Computed values

Zr3Sn in P63/mmc was studied in SCAN, where its DOS within ~0.2 eV of EF equals 0.811 states/eV per atom. Within GGA-PBEsol, CaF6NaRb2 in Fm-3m, No. 225 (at 6 GPa) (remark: doubtful: a missing or small moment may come from starting with too little spin, or none) is found to have a DOS within ~0.2 eV of EF of 1.836 states/eV per atom. CaRhSi in P4/nmm, No. 129 was studied in DFT-LDA, where its DOS within ~0.2 eV of EF equals 0.456 states/eV per atom. Within SCAN, BaRuAs in P4/nmm is found to have a DOS within ~0.2 eV of EF of 0.605 states/eV per atom. AlAsGaN in P3m1, No. 156 (at 3 GPa) was studied in LDA+SOC, where its DOS within ~0.2 eV of EF equals 0.142 states/eV per atom. Within GGA-PBEsol, Ga3GeNi4 in P4/mmm, No. 123 is found to have a DOS within ~0.2 eV of EF of 0.418 states/eV per atom, a shear modulus (VRH average) of 42.06 GPa, a modulus of elasticity (Hill average) of 116.5 GPa, an elastic modulus C11 of 203.7 GPa, an elastic modulus C12 of 151.0 GPa and an elastic modulus C13 of 154.3 GPa. AuCd-type IrMo (+1% biaxial strain in the (001) plane) was studied in DFT-LDA, where its DOS within ~0.2 eV of EF equals 0.674 states/eV per atom and its average electron speed at the Fermi level equals 5.749 10⁵ m/s. Within r²SCAN, Ta2Ti3N5 in P-6m2 is found to have a DOS within ~0.2 eV of EF of 0.274 states/eV per atom, a DOS spin polarization near EF of -72.02 % and a maximum local spin moment of 0.583 Bohr magnetons. C2TiV2 in R-3m, No. 166 was studied in AM05, where its DOS within ~0.2 eV of EF equals 0.345 states/eV per atom. CsCl-type AlRh was studied in WC, where its DOS within ~0.2 eV of EF equals 0.300 states/eV per atom, its average electron speed at the Fermi level equals 5.340 10⁵ m/s, its free-carrier plasma energy averaged over all directions equals 4.924 eV and its orientation-averaged ρλ product equals 16.93 10⁻¹⁶ Ω m². Within LDA (VWN), beta1-AlCu3 in Fm-3m, No. 225 is found to have a DOS within ~0.2 eV of EF of 0.268 states/eV per atom and an average electron speed at the Fermi level of 11.76 10⁵ m/s. AgAu5Ga2 in I4/mmm was studied in r²SCAN (remark: doubtful), where its DOS within ~0.2 eV of EF equals 0.245 states/eV per atom. CuSnTa6 in Pm-3, No. 200 was studied in PBEsol+SOC (remark: doubtful: the average over energy may be far from the value at the Fermi level itself, and can even change the other way), where its DOS within ~0.2 eV of EF equals 1.356 states/eV per atom. Within HSE12s, Mo7Au in P4/mmm is found to have a DOS within ~0.2 eV of EF of 0.751 states/eV per atom. C4GePb5 in I-4, No. 82 was studied in optB88-vdW, where its DOS within ~0.2 eV of EF equals 0.051 states/eV per atom. TaNbZn in P4/nmm was studied in SG4, where its DOS within ~0.2 eV of EF equals 0.975 states/eV per atom. Within GGA-PBEsol, NTiY in P4/nmm, No. 129 is found to have a DOS within ~0.2 eV of EF of 0.854 states/eV per atom, a shear modulus (VRH average) of 87.13 GPa, a modulus of elasticity (Hill average) of 216.4 GPa, an elastic modulus C11 of 227.5 GPa, an elastic modulus C12 of 103.3 GPa and an elastic modulus C13 of 85.00 GPa. D019 Fe3Ga in P6_3/mmc, No. 194 was studied in r²SCAN, where its DOS within ~0.2 eV of EF equals 0.566 states/eV per atom, its DOS spin polarization near EF equals -30.51 % and its maximum local spin moment equals 2.623 Bohr magnetons. When Fe3Ga (Fm-3m) is measured, the ordered moment is 1.5 μB (for Fe, 298 K, site A). Within SOGGA, Li3Tl in Fm-3m, No. 225 (at 4.5 GPa) is found to have a DOS within ~0.2 eV of EF of 0.345 states/eV per atom and an average electron speed at the Fermi level of 9.222 10⁵ m/s. Within GGA-PBEsol, AlHf4Pd in I422, No. 97 is found to have a DOS within ~0.2 eV of EF of 1.036 states/eV per atom, a shear modulus (VRH average) of 23.80 GPa, a modulus of elasticity (Hill average) of 67.31 GPa, an elastic modulus C11 of 169.7 GPa, an elastic modulus C12 of 113.2 GPa and an elastic modulus C13 of 108.6 GPa. LiRhGa2 in Fm-3m was studied in HSE, where its DOS within ~0.2 eV of EF equals 0.290 states/eV per atom and its average electron speed at the Fermi level equals 10.62 10⁵ m/s. Ag4NiRh in Pmmm, No. 47 was studied in BLYP, where its DOS within ~0.2 eV of EF equals 0.761 states/eV per atom, its DOS spin polarization near EF equals -19.09 % and its maximum local spin moment equals 0.449 Bohr magnetons. AgNiPtZn in I-4m2, No. 119 (on the lattice of MgPtNiZn) was studied in GGA-PBEsol, where its DOS within ~0.2 eV of EF equals 0.526 states/eV per atom, its average electron speed at the Fermi level equals 5.241 10⁵ m/s, its maximum local spin moment equals 0.000 Bohr magnetons, its free-carrier plasma energy averaged over all directions equals 6.070 eV, its in-plane Drude plasma frequency equals 5.739 eV and its ħω_p,c equals 6.684 eV. Within r²SCAN, CdZn6Zr2 in P6/mmm, No. 191 is found to have a DOS within ~0.2 eV of EF of 0.465 states/eV per atom.